DFT results

At the ωB97M-V//r²SCAN+rVV10 level, the reaction Sc* + 3 F* + 3 Hacnac(g) → Sc vacancy + Sc(acnac)3(g) + 3 HF(g) (acnac = 4-iminopent-2-en-2-olate) at a top Sc atom (originally bonded to 5 F) on ScF3(100) at its fivefold site (cell area 1.62 nm²) (remark: r2SCAN+rVV10 missed its lab check on which materials etch; includes a rearrangement of the surface; the vacancy's form may be peculiar to r2SCAN+rVV10) shows an overall reaction energy per atom removed of 4.92 eV.

According to PBEsol ΔSCF on r²SCAN geometries, the La_Hf-Cu_i complex in m-hafnium(IV) oxide (charge -2, atom: Cu with 3 O at 1.94 to 2.44 Å and 4 Hf at 2.56 to 2.80 Å, part of the defect) (remark: such values missed their lab check, which had only other elements) has a core-level Cu 2p binding-energy shift (relative to Cu on Hf's site at charge -3) of 2.19 eV.

According to ωB97M-V//ωB97X-D3(BJ), the O-transfer channel of the gas-phase Pt(PF3)3 + N2O reaction leading to PtO(PF3)3 + N2 has a Eckart tunneling factor at the highest transition state (100 °C, triplet path) of 1.4, a Eckart tunneling factor at the highest transition state (200 °C, triplet path) of 1.2, a Eckart tunneling factor at the highest transition state (300 °C, triplet path) of 1.1 and a Eckart tunneling factor at the highest transition state (400 °C, triplet path) of 1.1.

At the r²SCAN on HSE06 geometries level, the Ca_Al-Si_Al complex in corundum (aluminum(III) oxide) (charge +2, spin 1, about C1 symmetry, nucleus: Ca with 6 O at 2.07 to 2.35 Å, part of the defect, 4.13 Å from the atom with the most spin) shows a quadrupole coupling eQVzz/h of ⁴³Ca of 3.98 MHz and a net spin on the atom (in its Voronoi cell) of 0.029 electrons.

According to transition-state theory on RPBE with r²SCAN+rVV10's prefactor, a single Mo adatom at an A step (with a square microfacet) of Mg(0001) (remark: the same calculation in r2SCAN+rVV10 missed its lab check on barriers; the adatom is metastable, as it's lower once it enters or rearranges the surface) has a rate per path of descending the step by a hop (25 °C) of 380000 s⁻¹, a rate per path of descending the step by a hop (100 °C) of 8.4e+06 s⁻¹, a rate per path of descending the step by a hop (250 °C) of 2.9e+08 s⁻¹ and a rate per path of descending the step by a hop (400 °C) of 2e+09 s⁻¹.

According to rev-vdW-DF2, AbBcBbA BcCaCcB-stacked bilayer MoSi2N4 with parallel layer orientation (ε_biaxial = +2%, registry given bottom first, anions in caps) (remark: not checked against measurements) has a valence band maximum relative to the vacuum above of -5.233 eV and a conduction band minimum relative to the vacuum above of -4.082 eV.

At the rev-vdW-DF2 level, an ordered monolayer of the phosphonic acid C18H39O3P (R-PO(OH)2 → RPO3H* + ½ H2, R = octadecyl) on clean NiAl(110) (4.33 molecules per square nanometre, with 1 in the computational cell) (remark: this kind of calculation missed its lab check; such changes were mostly too negative) shows a change in work function on coating of -1.92 eV.

According to r²SCAN+rVV10//rev-vdW-DF2, the reaction Rh(C2H4)2(Cp)* → Rh(cyclo[CCHCHCHCH])(C2H4)2* + H* on Rh(211) precovered with 7.9 NH per nm² (A = 1.78 nm²) (remark: the same calculation in rev-vdW-DF2 missed its lab check on clean surfaces' barriers; the slab's lower magnetic state isn't used) has an activation barrier from the adsorbed reactant of 0.85 eV and an energy of the transition state relative to the gas-phase reactant of -0.22 eV.